Compound; System; Functional; Remark; Result
tetragonal (P42/nmc) phase of Hf0.5Zr0.5O2 doped with Ca on 6.25% of cation sites, with 3.12% of the O sites vacant for charge compensation; clamped to the polar phase's (001) plane at -2% biaxial strain, in its own lowest orientation, one quasi-random Hf15Zr15Ca2O62 cell; r2SCAN meta-GGA; "not checked against measurements; the tetragonal cell is distorted, and is tetragonal only on average"; "shortest edge of the pseudocubic cell 4.955 Å; middle edge of the pseudocubic cell 5.167 Å; longest edge of the pseudocubic cell 5.209 Å"
amorphous In-Ga-Zn oxide (In:Ga:Zn = 2:1:2); "O atom (neighbours Ga at 1.93 Å (which has 4 O), Zn at 1.98 Å (4 O), Zn at 1.99 Å (5 O), In at 2.17 Å (6 O); 2.52 Å from the defect) at an O vacancy (charge 0; the missing O was bonded to 1 In, 1 Ga and 2 Zn; nearest metals Zn at 1.5 Å, Ga at 1.7 Å, In at 1.9 Å, Zn at 2.6 Å and Zn at 3.6 Å), 1 eV broadening, energy scale calibrated to ZnO's measured peak"; r²SCAN with half a core hole; "such values missed their lab check; a learned potential made the glass"; "onset of the O K-edge absorption (where the cross-section reaches 0.25 Mb) 531.78 eV; centroid of the O K-edge absorption (over 528 to 548 eV) 539.08 eV; peak energy of the O K-edge absorption (1st of 3 peaks) 535.4 eV; peak energy of the O K-edge absorption (2nd of 3 peaks) 538.2 eV; peak energy of the O K-edge absorption (3rd of 3 peaks) 542.3 eV"
pristine (100) surface of TiN; "reaction RuCp2 → C10H9Ru* + H* (by C-H scission, on the surface's metal atoms; RuCp2 = bis(cyclopentadienyl)ruthenium) at a full inhibitor layer of ethanol (bound by EtOH → C2H5O* + ½ H2; 6.7 per nm²), 1.78 nm² cell, gas at 10 Pa"; transition-state theory on optB88-vdW//r²SCAN+rVV10; "not checked against measurements; from a constrained structure, not a true saddle; the final products' energy is unknown; with estimated vibrations"; "log10 of the net rate per site in s⁻¹, ignoring competing reactions (150 °C) -32.0; log10 of the net rate per site in s⁻¹, ignoring competing reactions (250 °C) -25.8; log10 of the net rate per site in s⁻¹, ignoring competing reactions (350 °C) -21.6"
an antiparallel bilayer of HfS2 on H-MoTe2 sliding from AbA BaC to AbA CbA stacking; sites lettered from the bottom, anions in capitals, strained to a common lattice; DFT-LDA; "not checked against measurements; rough, as the gap is nearly or fully closed"; "change in the electrostatic potential step (vacuum above minus below) -50.5 mV; switchable 2D polarization (half the magnitude of the change in the vertical dipole per area) 0.223 pC/m; sliding barrier (out of AbA CbA stacking) 30.55 meV per unit cell; sliding barrier per area (out of AbA CbA stacking) 2.862 meV/Å²; sliding barrier (out of AbA BaC stacking) 8.00 meV per unit cell; peak interlayer shear stress (out of AbA CbA stacking) 627 MPa"